Calculated properties

RuSi in Pm$\bar{3}$m, Si_Ru-V_Ru pair by DFT (r2SCAN) (remark: not checked against measurements; may depend on the cell's size) => binding energy (positive if they attract) (Ru vacancy and Si on Ru's site) 0.49 eV
Cl on Se's site beside Cl on Se's site in the same plane in free-standing monolayer 2H-WSe2 by hybrid DFT (HSE06) (remark: not checked against measurements) => binding energy (positive if they attract) (between neutral defects) 0.34 eV